near-interface oxygen vacancy in a-Al2O3/a-InGaZnO4 (mixed Al/In coordination (2 Al, 1 In), 2.0 Å inside a-Al2O3 from interface 1) was studied in HISS (remark: one site in one model; one charge is only metastable; a lower structure may be missing; the same calculation in HSE06 missed its lab check), where its transition level above valence band of amorphous InGaZnO4 (+2/+1) equals 4.22 eV and its transition level above valence band of amorphous InGaZnO4 (+2/0) equals 3.57 eV. an overlayer of N(CH3)2 on Al-terminated Al3Ti(110) (lateral cell area: 1.4 nm²) was studied in RPBE//rev-vdW-DF2 (remark: not checked against measurements), where its mean formation energy per adsorbate (0.7 per nm², against CH4(g), NH3(g) and H2(g)) equals 1.78 eV, its mean formation energy per adsorbate (1.4 per nm², against CH4(g), NH3(g) and H2(g)) equals 1.79 eV, its mean formation energy per adsorbate (2.1 per nm², against CH4(g), NH3(g) and H2(g)) equals 1.84 eV, its mean formation energy per adsorbate (2.9 per nm², against CH4(g), NH3(g) and H2(g)) equals 1.94 eV, its mean formation energy per adsorbate (3.6 per nm², against CH4(g), NH3(g) and H2(g)) equals 2.06 eV and its mean formation energy per adsorbate (4.3 per nm², against CH4(g), NH3(g) and H2(g)) equals 2.18 eV. bulk Ge (Fd-3m) containing Sb_Ge defects at a site fraction of 1.56% (6.8×10²⁰ cm⁻³) (periodic dopants in the neutral charge state, undoped r2SCAN lattice vectors, spin-orbit effects omitted, bottom of the conduction band taken at L) was studied in r2SCAN (remark: not checked against measurements; the sampled k-points may miss some valleys), where its Fermi level above the conduction band edge equals 0.407 eV. Within HSE06 on r2SCAN+rVV10 geometries, a freestanding (001)-oriented Hf0.5Zr0.5O2 thin film 6 cation layers thick, cut from the ferroelectric orthorhombic Pca2_1 phase (polar axis c, Hf and Zr in alternate planes, at +1.5% biaxial strain, bare, faces named by its polarization as cut) (remark: not checked against measurements) is found to have an energy of the equally strained crystal that it was cut from relative to the bulk monoclinic (P21/c) phase without strain of 89.2 meV per cation. Within r2SCAN+rVV10, SiMeCl3 adsorbed on α-cristobalite SiO2(101) with 4.9 single silanols per nm² (molecular adsorption, coverage 0.61 nm⁻²) is found to have a deformation energy of the surface of 0.07 eV, a deformation energy of the adsorbate of 0.01 eV, an interaction energy of the deformed adsorbate and surface of -0.56 eV and a nonlocal dispersion term of the adsorption energy of -0.27 eV. the reaction Co(cyclo[C(CHCH3)CHCHCHCH])(EtCp)* → Co(EtCp)* + cyclo[C(CHCH3)CHCHCHCH]* on Si-terminated CoSi2(111) was studied in harmonic transition-state theory on rev-vdW-DF2 (remark: this method missed its lab check on barriers; the saddle is mainly another motion than the bond's breaking), where its log10 of the forward rate constant in s⁻¹ (200 °C) equals -5.8, its log10 of the forward rate constant in s⁻¹ (300 °C) equals -2.5, its log10 of the forward rate constant in s⁻¹ (400 °C) equals -0.1 and its log10 of the backward rate constant in s⁻¹ (300 °C, per site at unit coverages) equals -15.6. gaseous Zr(vinyl)Cl3 was studied in PBE0-D3(BJ), where its Zr-C distance (centre to ligand) equals 2.143 Å, its shortest Zr-Cl distance (centre to ligand) equals 2.326 Å, its longest Zr-Cl distance (centre to ligand) equals 2.342 Å, its intrinsic atomic orbital charge on the central Zr equals 1.27 e and its Bader charge on the central Zr equals 2.32 e. Interstitial H in 2H-MoS2 (space group P63/mmc) (2H polytype, at the measured lattice, charge -1, atom: Mo with 6 S at 2.36 to 2.74 Å, 4.2 Å from the defect) was studied in r2SCAN ΔSCF (remark: such values missed their lab check, which had only other elements), where its core-level Mo 3d binding-energy shift (relative to the perfect crystal) equals -1.11 eV, its initial-state part of the Mo 3d shift (relative to the perfect crystal) equals -0.96 eV and its final-state (screening) part of the Mo 3d shift (relative to the perfect crystal) equals -0.15 eV. Within HISS, N on O's site in amorphous In-Ga-Zn oxide (In:Ga:Zn = 1:3:2) (at an O site originally bonded to Ga at 1.89 Å, Zn at 1.99 Å, Zn at 1.99 Å, Zn at 2.00 Å) (remark: a learned potential made the glass; not checked against measurements, and a related check on crystals missed; a single hole may be bound too weakly; one site in one model) is found to have a transition level below conduction band (+1/0) of 1.12 eV, a transition level below conduction band (0/-1) of 1.57 eV, a transition level above valence band (+1/0) of 2.56 eV and a transition level above valence band (0/-1) of 2.12 eV. The F-H pair (F_i–H_i) in indium gallium zinc oxide (InGaZnO4) (space group No. 10) (Ga and Zn ordered in rows, charge 0, C1 symmetry, local vibrational mode: the highest of 6, mainly a stretch of O-H) was studied in r2SCAN, where its share of the mode's kinetic energy (on the defect's H) equals 0.94 and its share of the mode's kinetic energy (on an O 0.97 Å from the defect's H) equals 0.06. gaseous C2F2⁺ (doublet, cation of: difluoroacetylene) was studied in ωB97X-D3(BJ), where its Hirshfeld charge on each F atom equals 0.18 e, its Hirshfeld charge on each C atom equals 0.32 e, its Hirshfeld spin population on each F atom equals 0.12 and its Hirshfeld spin population on each C atom equals 0.38. cyclo[C(CCH2)CHCHCHCH]* on Ni-terminated δ-Ni2Si(100) (b < a < c setting) was studied in detailed balance with unit sticking on rev-vdW-DF2 (remark: this method missed its lab check on binding energies), where its log10 of the desorption rate constant in s⁻¹ (200 °C) equals -12.3, its log10 of the desorption rate constant in s⁻¹ (300 °C) equals -6.8 and its log10 of the desorption rate constant in s⁻¹ (400 °C) equals -3.0. the aqueous conversion of [Zn(C2H3O2)(OH)(H2O)3] (trigonal bipyramidal, singlet, ligand bound by 1 carboxyl O) to [Zn(C2H3O2)(OH)(H2O)] (tetrahedral, singlet, ligand bound by 2 carboxyl O) (balanced by liquid water; ligand, in any protonation state: acetate) was studied in PBE0-D3(BJ)/SMD//B3LYP-D4 with no outer waters (remark: not checked against measurements), where its standard Gibbs energy change at 25 °C equals 3.8 kJ/mol. Within scalar-relativistic ωB97M-V, an isolated pair of neutral Ge and Zr atoms (lowest electronic state found, relative to the separate atoms) (remark: not checked against measurements) is found to have an interaction energy (0.7 Å apart) of 610.7 eV, an interaction energy (0.8 Å apart) of 365.8 eV, an interaction energy (0.9 Å apart) of 230.9 eV, an interaction energy (1 Å apart) of 149.7 eV, an interaction energy (1.1 Å apart) of 97.91 eV and an interaction energy (1.2 Å apart) of 64.12 eV. Within rev-vdW-DF2, CH3C(C)CH2 adsorbed on the Ru(10-11) surface is found to have a shortest bond from adsorbate C to surface Ru of 2.07 Å, a longest C-C bond length within the adsorbate of 1.51 Å and a longest C-H bond length within the adsorbate of 1.14 Å. Interstitial Zn in In4AsP3 (space group P-43m) (an ordered alloy, with the pure elements as reservoirs) was studied in rev-vdW-DF2 with HSE06 band edges (remark: a lower state may be missing; not checked against measurements), where its formation energy with Fermi level in mid gap equals 1.20 eV and its most stable charge with Fermi level in mid gap equals 2 e.